Computed values

the (110) LaThCN surface (P4/nmm) was studied in r2SCAN meta-GGA, where its E_vac − E_F equals 2.41 eV.